compound; symmetry; system; functional; result
BiSr2SbO4BrCl; Pm; external pressure of 8 GPa; HSE06; "longest center-to-vertex distance in the Cl coordination polyhedron 3.002 Å; dilatation ΔV/V -14.16 %"
PtMnFe2; Fm-3m; -; MS-PBEl; average volume per atom 13.1 Å³ per atom
C12H4P2Se2; P-1; at 2 GPa; HSE06+D3; calculated minimum direct band gap 1.174 eV
WVCN; P3m1; -; r2SCAN; "unit cell dimension a 2.948 Å; c-axis lattice parameter 10.30 Å; calculated density 11.18 g/cm3; mean distance to the closest neighbouring atom 2.089 Å; shortest bond length from V to its first coordination sphere 2.018 Å; longest center-to-vertex distance in the V coordination polyhedron 2.180 Å"
C19H14F6N2; P-1; external pressure of 0.5 GPa; HSE06+D3; calculated minimum direct band gap 2.659 eV
In4NaI5; R-3m; +1.2% isotropic strain within the (0001) plane; HSE06; average volume per atom 42.1 Å³ per atom
Co2ZrMg; Fm-3m; -; PBEsol; incompressibility 145 GPa
ordered Hf0.5Ti0.5Nb0.5Ta0.5C2; P-1; -2.4% isotropic strain within the (100) plane; PBEsol; "D(E) averaged from about 0.4 eV below to about 0.4 eV above EF 0.283 states/eV per atom; energy relative to the unstrained structure 25.25 meV per atom; average in-plane stress (σxx + σyy)/2 (tensile > 0) -15.95 GPa"